DFT results

orthorhombic Sr$_{2}$Pd$_{2}$Al (space group Fdd2), r2SCAN structure, axes c < a < b; PBEsol + Boltzmann transport with a constant relaxation time (remark: the same calculation in r2SCAN missed its lab check on Hall coefficients for a constant mean free path; the mean Hall coefficient's sign depends on the scattering that is assumed); ordinary weak-field Hall coefficient at 295 K (negative if electron-like) (field along a) -6.76 ×10⁻¹⁰ m³/C; ordinary weak-field Hall coefficient at 295 K (negative if electron-like) (field along b) -2.51 ×10⁻¹⁰ m³/C; ordinary weak-field Hall coefficient at 295 K (negative if electron-like) (field along c) -12.2 ×10⁻¹⁰ m³/C; ordinary weak-field Hall coefficient at 295 K (negative if electron-like) (averaged over directions) -7.15 ×10⁻¹⁰ m³/C
tetragonal LiAg (space group I4$_{1}$/amd), r2SCAN structure; PBEsol + Boltzmann transport with a constant relaxation time (remark: the same calculation in r2SCAN missed its lab check on Hall coefficients for a constant mean free path; the lattice has imaginary phonons at 295 K in one or more functionals; the mean Hall coefficient's sign depends on the scattering that is assumed); ordinary weak-field Hall coefficient at 295 K (negative if electron-like) (field along a) 0.190 ×10⁻¹⁰ m³/C; ordinary weak-field Hall coefficient at 295 K (negative if electron-like) (field along c) 0.211 ×10⁻¹⁰ m³/C; ordinary weak-field Hall coefficient at 295 K (negative if electron-like) (averaged over directions) 0.197 ×10⁻¹⁰ m³/C
BaNiO3-type BaTiSe$_{3}$, r2SCAN structure; PBEsol + Boltzmann transport with a constant mean free path (remark: the same calculation in r2SCAN missed its lab check; without dispersion, so weakly bound layers or chains may lie too far apart; so anisotropic that a polycrystal's value can lie far from the mean); ordinary weak-field Hall coefficient at 295 K (negative if electron-like) (field along a) 3.72 ×10⁻¹⁰ m³/C; ordinary weak-field Hall coefficient at 295 K (negative if electron-like) (field along c) 106 ×10⁻¹⁰ m³/C; ordinary weak-field Hall coefficient at 295 K (negative if electron-like) (averaged over directions) 37.7 ×10⁻¹⁰ m³/C
hexagonal Re$_{2}$N (space group P6$_{3}$/mmc), r2SCAN structure; HSE06 + Boltzmann transport with a constant relaxation time (remark: the same calculation in r2SCAN missed its lab check on Hall coefficients for a constant mean free path); ordinary weak-field Hall coefficient at 295 K (negative if electron-like) (field along a) -1.56 ×10⁻¹⁰ m³/C; ordinary weak-field Hall coefficient at 295 K (negative if electron-like) (field along c) -2.24 ×10⁻¹⁰ m³/C; ordinary weak-field Hall coefficient at 295 K (negative if electron-like) (averaged over directions) -1.78 ×10⁻¹⁰ m³/C
cubic Pt$_{2}$ZrIn (space group Fm-3m), r2SCAN structure; r2SCAN + Boltzmann transport with a constant mean free path (remark: this method missed its lab check; the lattice has imaginary phonons at 295 K in one or more functionals; the bands' parts of the mean Hall coefficient nearly cancel, so unequal scattering could change even its sign); ordinary weak-field Hall coefficient at 295 K (negative if electron-like) 0.035 ×10⁻¹⁰ m³/C
NaCl-type ZrP, r2SCAN structure; HSE06 + Boltzmann transport with a constant relaxation time (remark: the same calculation in r2SCAN missed its lab check on Hall coefficients for a constant mean free path); ordinary weak-field Hall coefficient at 295 K (negative if electron-like) -1.97 ×10⁻¹⁰ m³/C
cubic CaTl$_{3}$ (space group Pm-3m), r2SCAN structure; PBEsol + Boltzmann transport with a constant mean free path (remark: the same calculation in r2SCAN missed its lab check); ordinary weak-field Hall coefficient at 295 K (negative if electron-like) -1.06 ×10⁻¹⁰ m³/C
orthorhombic TaNiTe$_{2}$ (space group Pmna), r2SCAN structure, axes c < b < a; HSE06 + Boltzmann transport with a constant mean free path (remark: the same calculation in r2SCAN missed its lab check; without dispersion, so weakly bound layers or chains may lie too far apart; so anisotropic that a polycrystal's value can lie far from the mean); ordinary weak-field Hall coefficient at 295 K (negative if electron-like) (field along a) -14.0 ×10⁻¹⁰ m³/C; ordinary weak-field Hall coefficient at 295 K (negative if electron-like) (field along b) 18.5 ×10⁻¹⁰ m³/C; ordinary weak-field Hall coefficient at 295 K (negative if electron-like) (field along c) -30.2 ×10⁻¹⁰ m³/C; ordinary weak-field Hall coefficient at 295 K (negative if electron-like) (averaged over directions) -8.60 ×10⁻¹⁰ m³/C